Computed values

formula & system & functional & result \\
\hline
TS of the ligand exchange RhCl3(g) + BH3(g) → RhHCl2(g) + BH2Cl(g) & singlet PES, step 2/2 & ωB97X-D3(BJ) & abs(ν$_{imag}$) 67 cm-1; length of the extra rhodium-boron bond connecting the two reaction partners 2.03 Å; Mayer bond order of the additional Rh–B bond between the two reactants 0.50; length of the extra rhodium-hydrogen bond connecting the two reaction partners 1.86 Å; Mayer bond order of the additional Rh–H bond between the two reactants 0.24; overall charge on the first reactant's atoms by Hirshfeld (stockholder) partitioning 0.02 e \\
[CH$_{3}$C(O)OH···Si(O)(OSiH$_{3}$)$_{3}$]‡ transition state on the gas-phase pathway to CH$_{2}$C(O)OH + Si(OH)(OSiH$_{3}$)$_{3}$ & doublet path; second reactant: a molecular model of a non-bridging oxygen, which is an Si-O radical; surface modeled: silica & ωB97X-D3(BJ) & abs(ν$_{imag}$) 1030 cm-1; overall charge on the first reactant's atoms by Hirshfeld (stockholder) partitioning 0.20 e; net spin population (α − β) on the first reactant moiety 0.35 \\
gas-phase transition structure for abstraction by H from TaBr$_{5}$, forming TaBr$_{4}$ and HBr & along the doublet reaction coordinate & ωB97X-D3(BJ) & abs(ν$_{imag}$) 829 cm-1; overall charge on the first reactant's atoms by Hirshfeld (stockholder) partitioning 0.00 e; net spin population (α − β) on the first reactant moiety 0.35 \\
MoOF$_{4}$ + CH$_{3}$OH → MoO(CH$_{3}$O)F$_{3}$ + HF protolysis transition state in the gas phase & reaction path with spin multiplicity 1 & ωB97X-D3(BJ) & abs(ν$_{imag}$) 728 cm-1; overall charge on the first reactant's atoms by Hirshfeld (stockholder) partitioning -0.10 e \\
transition state of the gas-phase ligand metathesis of ZrF$_{4}$ with Si$_{2}$H$_{6}$ yielding ZrHF$_{3}$ and SiH$_{3}$SiH$_{2}$F & reaction path with spin multiplicity 1 & ωB97X-D3(BJ) & abs(ν$_{imag}$) 220 cm-1; length of the extra zirconium-silicon bond connecting the two reaction partners 3.04 Å; Mayer bond order of the additional Zr–Si bond between the two reactants 0.19; overall charge on the first reactant's atoms by Hirshfeld (stockholder) partitioning -0.09 e \\
the transition state of the gas-phase oxidative addition Rh(acac)(CO) + H2O → RhH(acac)(OH)(CO) & singlet path; acac: acetylacetonate & ωB97X-D3(BJ) & abs(ν$_{imag}$) 1020 cm-1; overall charge on the first reactant's atoms by Hirshfeld (stockholder) partitioning 0.17 e \\
gas-phase transition state en route from WOCl$_{4}$ and NH$_{3}$ to the addition product W(NH$_{2}$)(OH)Cl$_{4}$ & reaction path with spin multiplicity 1 & ωB97X-D3(BJ) & abs(ν$_{imag}$) 709 cm-1; overall charge on the first reactant's atoms by Hirshfeld (stockholder) partitioning -0.03 e \\
transition state of the gas-phase insertion SiH(N(CH3)2)3 + SiH2 → CH3N(CH3)Si(N(CH3)2)(SiH3)N(CH3)CH3 & reaction path with spin multiplicity 1 & ωB97X-D3(BJ) & abs(ν$_{imag}$) 149 cm-1; overall charge on the first reactant's atoms by Hirshfeld (stockholder) partitioning 0.17 e \\
the transition state of the gas-phase reaction Al(CH3CH(CH3)O)(CH3)2 + HOSiH2OSiH2OH → Al(OSiH2OSiH2OH)(CH3CH(CH3)O)(CH3) + CH4 & singlet path, step 1 of 2; path: direct proton transfer from the second OH; second reactant: a molecular model of a pair of neighbouring silanols; surface modeled: silica & ωB97X-D3(BJ) & abs(ν$_{imag}$) 1232 cm-1; length of the extra aluminum-oxygen bond connecting the two reaction partners 1.86 Å; Mayer bond order of the additional Al–O bond between the two reactants 0.64; length of the extra aluminum-hydrogen bond connecting the two reaction partners 1.82 Å; Mayer bond order of the additional Al–H bond between the two reactants 0.16; overall charge on the first reactant's atoms by Hirshfeld (stockholder) partitioning 0.08 e \\
transition state of the gas-phase silylation Cu(acac)2 + SiH4 → Cu(SiH3)(acac) + Hacac & doublet path; Hacac: acetylacetone (enol), acac: acetylacetonate & ωB97X-D3(BJ) & abs(ν$_{imag}$) 1397 cm-1; length of the extra copper-hydrogen bond connecting the two reaction partners 1.82 Å; Mayer bond order of the additional Cu–H bond between the two reactants 0.21; overall charge on the first reactant's atoms by Hirshfeld (stockholder) partitioning 0.08 e; net spin population (α − β) on the first reactant moiety 0.83 \\
transition state of the gas-phase protolysis SiH3N(CH3)2 + CH3OH → SiH2(N(CH3)2)(OCH3) + H2 & reaction path with spin multiplicity 1 & ωB97X-D3(BJ) & abs(ν$_{imag}$) 1171 cm-1; length of the extra silicon-hydrogen bond connecting the two reaction partners 1.91 Å; Mayer bond order of the additional Si–H bond between the two reactants 0.15; overall charge on the first reactant's atoms by Hirshfeld (stockholder) partitioning -0.11 e \\
activated complex of the gas-phase reaction in which SiH$_{4}$ silylates NiCl$_{2}$ to yield Ni(SiH$_{3}$)Cl and HCl & on the S = 1 surface & ωB97X-D3(BJ) & abs(ν$_{imag}$) 441 cm-1; length of the extra nickel-hydrogen bond connecting the two reaction partners 1.82 Å; Mayer bond order of the additional Ni–H bond between the two reactants 0.18; overall charge on the first reactant's atoms by Hirshfeld (stockholder) partitioning -0.06 e; net spin population (α − β) on the first reactant moiety 1.79 \\